When CaMg30CrO32 (space group P4/mmm) is calculated with r2SCAN+U, the heat of formation is -2.99 eV per atom. When Rb3WF7 (space group P4/mbm) is calculated with r2SCAN+U, the heat of formation is -2.94 eV per atom. When Hf3Pd2Al4 (space group C2/m) is calculated with r²SCAN, the heat of formation is -0.63 eV per atom. We ran r²SCAN on ZrNi4Ga2Al (space group R-3m) and found that its heat of formation is -0.50 eV per atom.